formula	system	method	remark	result
bare Mo(110) versus bare amorphous Al2O3	initial uptake of MoCl5 after the inhibitor (dimethylamino)trimethylsilane (100 Pa; a layer with a one-molecule gap in each cell wherever it stays, which leaves bare Al2O3 with none), precursor supplied at 10 Pa	transition-state theory on optB88-vdW//r2SCAN+rVV10 (no better than guessing on published processes)	r2SCAN+rVV10 missed its lab check on sticking probabilities; first steps on ideal surfaces, not a film's selectivity; one patch of a glass that a learned potential made; this approach missed its lab check on selectivity; uptake on Mo(110) may be too high; uptake on bare Al2O3 may be too high	log10 of the uptake rate on Mo(110) over that on bare Al2O3 (250 °C) 0.0; log10 of the uptake rate on Mo(110) over that on bare Al2O3 (400 °C) 0.0; log10 of the uptake rate on Mo(110) over that on bare Al2O3 (550 °C) 0.3
bare ruthenium(0001)	reaction Ru(tmm)(CO)3 → Ru(tmm)(CO)2* + CO* (Ru(tmm)(CO)3 = tricarbonyl(trimethylenemethane)ruthenium) at a full inhibitor layer of isopropanol (bound by iPrOH → C3H7O* + ½ H2; 3.8 per nm²), cell footprint 1.57 nm², gas pressure set to 10 Pa	transition-state theory on r2SCAN+rVV10	not checked against measurements; from a constrained structure, not a true saddle; the inhibitors move aside, over an unknown barrier; the rate leaves out the wait in a deeper state, so may be far too fast; the top may be a constrained point on the way into the layer; with estimated vibrations	base-10 logarithm of the Arrhenius A factor for reaction from the adsorbed precursor state in s⁻¹ at 250 °C 12.8; log10 of the forward rate constant from the adsorbed state (s⁻¹) at 250 °C 3.8